We ran harmonic transition-state theory on r2SCAN+rVV10//rev-vdW-DF2 on dissociation of adsorbed CH₃NH₂ into CH₂NH₂* and H* on Al-terminated Al₃Ta(110) (remark: the same calculation in rev-vdW-DF2 missed its lab check on barriers; a lower minimum than the products' lies just after the saddle) and found that its log10 of the reverse rate coefficient in s⁻¹ per surface site at 300 °C, for unit coverages of the reacting species is 3.0.

When Hf migration by the vacancy mechanism in HfB2 (P6/mmm) (self-diffusion, rich limits set by the pure elements or spontaneous vacancies, ignoring other compounds) is calculated with RPBE on r2SCAN geometries (remark: the same calculation in r2SCAN missed its lab check; may not be converged with the cell's size; diffusion in real samples may be far faster), the activation energy for diffusion including vacancy formation in the hafnium-rich limit is 10.70 eV and the activation energy for diffusion including vacancy formation in the boron-rich limit is 7.77 eV.

When the reaction Si-CH3 + H2 → Si-H + CH4 of one molecule with one Si-CH3 bond in organosilica glass (SiCOH) with equimolar CH3 and Si (model composition Si₂₂C₂₂O₃₃H₆₆) (at one 1.85 Å bond picked for a low transition state, with the attacked Si bonded to 2 O and 2 C, and the leaving C to 3 H and 1 Si at angles of 111°, 111° and 113° to the bond) is calculated with r2SCAN on r2SCAN+rVV10 geometries (remark: not checked against measurements; the glass is a bond-switching model), the pre-reactive complex energy relative to the separated reactants (free molecule and empty glass) is 0.00 eV.

When TiCl4 adsorbed on 4H-SiC(0001), with one OH on each top Si atom (coverage 1.02 per nm², intact) is calculated with RPA@PBEsol//r2SCAN+rVV10 (remark: not checked against measurements; an idealized termination), the ΔE_ads (negative means binding) is -0.28 eV.

We ran scalar-relativistic CCSD(T) on an isolated Zr⁰–Ba⁰ atom pair (lowest electronic state found, head-on collision, by centre-of-mass energy) (remark: not checked against measurements) and found that its minimum internuclear distance at a collision energy of 3000 eV is 0.508 angstrom.

We ran transition-state theory on r2SCAN+rVV10 on a single Mo adatom on Mo(110) with 25% of the surface-layer atoms replaced by Ge (remark: not checked against measurements; the added element's arrangement is assumed; the prefactor is assumed, and may be tenfold off) and found that its atomic exchange rate per path, adatom with surface atom, at 25 °C is 1100 s⁻¹, its atomic exchange rate per path, adatom with surface atom, at 100 °C is 80000 s⁻¹, its atomic exchange rate per path, adatom with surface atom, at 250 °C is 1e+07 s⁻¹ and its atomic exchange rate per path, adatom with surface atom, at 400 °C is 1.5e+08 s⁻¹.

When the removal of one surface atom as H2O(g) on HCl/SnO₂(110) (rutile, 7.0 molecules nm⁻² adsorbed on the clean surface) (1.29 nm² cell) is calculated with RPBE//r2SCAN+rVV10 (remark: not checked against measurements; a rebuilt layer, which a real surface needn't reach; an upper bound; sensitive to the slab's thickness), the lowest-energy removal cost among the sites examined, any ligands taken off the surface is 0.48 eV.

When a substitutional B atom adjacent to interstitial C in Si (charge 0, spin 1/2, about C2v symmetry, nucleus: Si with 4 Si at 2.35 to 2.36 Å, 5.41 Å from the atom with the most spin, mean of 4 alike) is calculated with HSE06, the spin density integrated over the atom's Voronoi cell is 0.009 electrons, the local s-channel spin population (PAW-sphere projection) is 0.001 electrons and the p-projected spin magnetization within the atom's PAW sphere is 0.003 electrons.

We ran r2SCAN on C on N's site in wurtzite AlN (P63mc) (net spin 1 μB at charge 0 and 0 μB at charge -1) (remark: this level is far from its measurements; this method missed its lab check) and found that its trap level E_t − E_v (−/0) is 1.21 eV and its trap depth E_c − E_t (−/0) is 3.69 eV.

When the etch step (*N)SnF3 + HCl(g) → *NH + SnClF3(g) (HCl breaking the last Sn-N back bond; once the site has reacted with 2 HF; Sn in place of the reacting Si atom; the site also has a dative bond to *NH; the site also has a dative bond to *NH2) on β-Si₃N₄(0001) slab capped with 6.0 NH₂/nm² and 6.0 NH/nm² (1.50 nm² cell) is calculated with r2SCAN+rVV10, the vacuum-aligned HOMO level of the starting slab is -5.31 eV, the slab LUMO energy vs. vacuum before the reaction step is -1.22 eV, the vacuum-referenced energy of the slab's highest occupied state after reaction and desorption of any volatile product is -4.27 eV and the E_LUMO − E_vac of the slab (after the step, any gaseous product desorbed) is -0.55 eV.

We ran harmonic transition-state theory on RPBE//rev-vdW-DF2 on the conversion of adsorbed MoCl₅ and adsorbed SiCl₃ into adsorbed MoCl₄ and adsorbed SiCl₄ on Si-terminated Mo₃Si(110) and found that its log₁₀(k_1/s⁻¹), forward step, per site with θ = 1 for each adsorbed reactant, T = 200 °C is 1.8, its log₁₀(k_1/s⁻¹), forward step, per site with θ = 1 for each adsorbed reactant, T = 300 °C is 3.7 and its log₁₀(k_1/s⁻¹), forward step, per site with θ = 1 for each adsorbed reactant, T = 400 °C is 5.0.

When the reaction RuCl* → Ru* + Cl* on Al-terminated RuAl(100) precovered with 5.6 CH3 per nm² (1.07 nm² cell) is calculated with harmonic transition-state theory on rev-vdW-DF2 (remark: this method missed its lab check on clean surfaces' barriers), the log10 of the forward rate constant in s⁻¹ at 200 °C is 11.9, the log10 of the forward rate constant in s⁻¹ at 300 °C is 12.0, the log10 of the forward rate constant in s⁻¹ at 400 °C is 12.1 and the log10 of the reverse rate coefficient in s⁻¹ per surface site at 300 °C, for unit coverages of the reacting species is 10.0.

We ran PBEsol on r2SCAN geometries on an interstitial Bi impurity in hydrogenated silicon carbonitride dielectric (amorphous SiCN:H, [H] = 39 at.%) (charge +3, Fermi level at mid-gap, mean over cells' lowest sites) (remark: not checked against measurements; the glass is a bond-switching model; the glass settled further in some cells) and found that its solution energy referenced to bulk Bi is 6.32 eV and its solution energy referenced to the isolated Bi atom is 3.42 eV.

When the reaction [C2H6N]* + Ru(C6H6)(chd) → [C2H6N]Ru(C6H6)* + chd (Ru(C6H6)(chd) = (benzene)(1,3-cyclohexadiene)ruthenium) at a full inhibitor layer of bis(dimethylamino)dimethylsilane (bound by SiMe2(NMe2)2 → SiC4H12N* + C2H6N*; 1.1 per nm²) on clean (100) surface of TiN (1.78 nm² cell, gas at 10 Pa) is calculated with transition-state theory on optB88-vdW//r2SCAN+rVV10 (remark: not checked against measurements; from a constrained structure, not a true saddle; its electronic state is in doubt; the true top may be higher; with estimated vibrations), the log10 of the first-order rate constant for reaction of the adsorbed species, in s⁻¹, at 250 °C is -11.6.

When a Ga atom (bonded to 4 O; 3.87 Å from the defect) at interstitial H (charge -1; as a hydroxyl; nearest metals Zn at 2.3 Å, Ga at 2.3 Å, In at 2.6 Å, In at 2.8 Å and In at 2.8 Å) in amorphous InGaZnO₄ with a low mass density of 4.75 g cm⁻³ is calculated with r2SCAN (remark: not checked against measurements; a learned potential made the glass; it may ionize in a larger cell; metals trap two of the electrons, and in HSE06 such forms are almost never as stable as charge +1; includes a lasting rearrangement of the glass; without the cell's charged background, about 0.2 eV higher per unit of positive charge; with the core hole its sign may differ), the initial-state Ga 1s core-level shift (CLS) from the mean Ga binding energy in the defect-free film is 0.43 eV and the initial-state Ga 1s core-level shift (CLS) from the same atom's binding energy in the pristine structure is -0.16 eV.

When a single Ta-for-Co substitution 3.0 Å under the mixed Co–Si termination of CoSi(100) is calculated with RPBE on rescaled rev-vdW-DF2 geometries (remark: the same calculation in rev-vdW-DF2 missed its lab check on pure metals), the energy change on moving the impurity to this site from an equivalent site 4.3 Å below the surface is -0.50 eV.

We ran rev-vdW-DF2 on cyclo-[C(CH₂CH₃)(SiCl)CHCHCHCH] on Si-terminated CoSi₂(111) and found that its q_ads (Bader) is -0.93 e, its change in work function due to adsorption of one adsorbate per 1.12 nm² is -0.54 eV and its upper end of the adsorbate's harmonic vibrational spectrum is 3099 cm-1.

When the etch step (*O)3SiCl + Cl2(g) → (*O)2SiCl2 + *OCl (Cl2 breaking the Si-O back bond) on OH-terminated SiO₂(101) (α-cristobalite, single silanols, 4.9 OH nm⁻²) (1.63 nm² cell) is calculated with r2SCAN+rVV10, the Si-Cl distance at the transition state (a bond that the reaction forms) is 2.73 Å, the O-Cl distance at the transition state (a bond that the reaction forms) is 1.78 Å, the TS bond distance of the Cl–Cl bond cleaved in the reaction is 2.40 angstrom and the silicon–oxygen separation in the transition state for the bond that breaks is 2.96 angstrom.

When gaseous Co(tmeda)(HCOO)Cl (tmeda: tetramethylethylenediamine) is calculated with ωB97X-D3(BJ), the μ is 6.80 D.

When an O atom (bonded to 2 In and 2 Ga; 2.90 Å from the defect) at interstitial H (charge -1; as a hydroxyl; nearest metals In at 2.6 Å, In at 2.8 Å, Ga at 2.9 Å, Ga at 3.0 Å and Ga at 3.4 Å) in a-InGaO (In:Ga = 1:2) is calculated with HSE06 on r2SCAN geometries (remark: such values missed their lab check; a learned potential made the glass; metals trap two of the electrons, and in HSE06 such forms are almost never as stable as charge +1; the sign means little, as η is near 1), the ¹⁷O quadrupolar coupling constant C_Q is 1.89 MHz.

When gaseous HfCpH (name: (cyclopentadienyl)hydridohafnium) is calculated with PBE0-D3(BJ)//ωB97X-D3(BJ) (remark: a ground state's spin is unsure; a structure keeps a stray imaginary mode), the ΔE(singlet → triplet) excluding zero-point energy is 0.00 eV.

We ran r2SCAN on interstitial H in a non-crystalline In-Ga-Zn mixed oxide (In:Ga:Zn = 1:3:2 by moles of metal) (charge -1, with H bonded to In at 1.84 Å, In at 2.29 Å, and 2.47 Å from the nearest O) (remark: a learned potential made the glass; this method's wavenumbers just missed their lab check) and found that its ω_max of H (harmonic) is 1446 cm-1 and its Bader net charge on hydrogen is -0.47 e.

When gaseous TeF6 (name: tellurium hexafluoride) is calculated with binary-encounter-Bethe (BEB) theory on Hartree-Fock orbitals with an ωB97M-V threshold (remark: not checked against measurements; its ionization threshold is unsure), the rate coefficient for ionization by electron impact (Maxwell–Boltzmann distribution, k_BT_e = 2 eV) is 7e-18 m³/s, the rate coefficient for ionization by electron impact (Maxwell–Boltzmann distribution, k_BT_e = 3 eV) is 1.6e-16 m³/s, the rate coefficient for ionization by electron impact (Maxwell–Boltzmann distribution, k_BT_e = 5 eV) is 2.6e-15 m³/s and the rate coefficient for ionization by electron impact (Maxwell–Boltzmann distribution, k_BT_e = 10 eV) is 2.7e-14 m³/s.

We ran r2SCAN-D4//ωB97X-D3(BJ) on the gas-phase dissociative electron attachment e⁻ + CMe2 → CMe + CH3⁻ (remark: not checked against measurements; a ground state's spin is unsure) and found that its thermochemical onset at 0 K is 3.42 eV.

When a surface Ru atom (bonded to H and 9 Ru, and to C of the adsorbate; 1.2 Å below the adsorbate-free surface's top heavy atom) beside reacted AlHMe2 (split into CH4Al (on O and Ru) and CH3 (on Ru)) on Ru(0001) slab with an ordered (2×2) overlayer of O adatoms in threefold hcp positions (¼ monolayer) (coverage 0.99 per nm²) is calculated with r2SCAN on r2SCAN+rVV10 geometries (remark: other products may be lower), the Q_Bader of Ru (ground state) is 0.08 e and the Bader charge on Ru in the core-hole state, including the charge of the hole is -0.21 e.

When the conversion of Al(N(CH₃)₂)* + H* to Al* + HN(CH₃)₂* over RhAl(110) (Al/Rh-terminated) is calculated with harmonic transition-state theory on r2SCAN+rVV10//rev-vdW-DF2 (remark: the same calculation in rev-vdW-DF2 missed its lab check on barriers; the saddle is only one stage's, and another may be higher; DFT didn't follow the whole path), the log₁₀(k_1/s⁻¹), forward step, per site with θ = 1 for each adsorbed reactant, T = 200 °C is -1.6, the log₁₀(k_1/s⁻¹), forward step, per site with θ = 1 for each adsorbed reactant, T = 300 °C is 0.8, the log₁₀(k_1/s⁻¹), forward step, per site with θ = 1 for each adsorbed reactant, T = 400 °C is 2.5 and the log10 of the reverse rate coefficient in s⁻¹ per surface site at 300 °C, for unit coverages of the reacting species is 10.8.

We ran r2SCAN+rVV10 on tricarbonyl(trimethylenemethane)ruthenium adsorbed on OH-terminated a-WO₃ (4.1 OH/nm²) as a model for tungsten native oxide (1.46 nm² cell) (remark: one patch of a glass that a learned potential made) and found that its shortest adsorbate–surface O–H distance (O of the adsorbate, H of the surface) is 2.15 angstrom and its net QTAIM (Bader) charge of the adsorbed species is 0.05 e.

We ran r2SCAN-D4//PBE0-D3(BJ) on the gas-phase reaction WCl5 → WCl4 + Cl (remark: spin-orbit coupling is treated only roughly) and found that its BDE at 298 K is 281.3 kJ/mol.

When a Ni-for-Hf substitution in m-HfO₂ (net spin 2 μB at charge -2 and 1 μB at charge -3) is calculated with DD-r2SCAN (remark: one vibration describes it poorly; such values missed their lab check), the mean number of phonons emitted (Huang–Rhys factor) on relaxing in charge state -2 from the charge -3 geometry is 59, the 1D effective phonon energy ħΩ, charge -2, -2/-3 CCD is 25 meV and the 1D effective phonon energy ħΩ, charge -3, -2/-3 CCD is 18 meV.

When SiFI₂(ads) → SiFI(ads) + I(ads) on Si-terminated RhSi(011) (MnP type, axes b < a < c) is calculated with r2SCAN+rVV10//rev-vdW-DF2 (remark: the same calculation in rev-vdW-DF2 missed its lab check; no saddle was found on the path), the E_a along the proposed path (from the adsorbed reactant) is 0.00 eV.

When an adsorbed tantalum cluster of 3 atoms on clean TaC(100) (lowest form found, unreacted with the surface) is calculated with PBEsol (remark: the same calculation in r2SCAN+rVV10 missed its lab check; rests on an intact structure that is metastable against reacting with the surface), the E_b = [n E_adatom/slab − E_cluster/slab − (n − 1) E_slab]/n is 1.32 eV, the energy to remove one atom from the cluster as an isolated adatom is 1.78 eV, the excess energy per atom relative to the bulk metal is 1.83 eV and the cluster binding energy per atom with respect to atoms in vacuum (> 0 if bound) is 7.10 eV.

When a gallium–nitrogen divacancy in GaN (charge +2, spin 1, about Cs symmetry, nucleus: Ga with 4 N at 1.92 to 1.95 Å, 1.92 Å from the atom with the most spin, mean of 2 alike) is calculated with DD-PBE0 on HSE06 geometries (remark: the isotropic part lacks core polarization), the Fermi contact term for ⁶⁹Ga is -50.5 MHz and the dipolar hyperfine coupling T(⁶⁹Ga) (A∥ = A_iso + 2T) is -0.60 MHz.